DFT results

Task: estimate the B3LYP-D4/C-PCM with no outer waters result for the aqueous species TeOF6²⁻ (pentagonal bipyramidal, singlet).
Answer: zero-point energy 38.1 kJ/mol and CN(Te) 7

Task: estimate the B3LYP-D4/C-PCM with no outer waters result for the aqueous species FeCl4²⁻ (tetrahedral, quintet).
Answer: zero-point energy 8.7 kJ/mol, harmonic vibrational wavenumber of the in-phase Fe–ligand stretch 247 cm-1 and CN(Fe) 4

Task: estimate the B3LYP-D4/C-PCM with no outer waters result for [VF6]³⁻(aq) (octahedral, triplet).
Answer: zero-point energy 25.1 kJ/mol, harmonic vibrational wavenumber of the in-phase V–ligand stretch 463 cm-1 and CN(V) 6

Q: What does B3LYP-D4/C-PCM with no outer waters give for [TiF7]³⁻(aq) (pentagonal bipyramidal, singlet)?
A: The zero-point energy is 32.8 kJ/mol, the harmonic vibrational wavenumber of the in-phase Ti–ligand stretch is 515 cm-1 and the CN(Ti) is 7.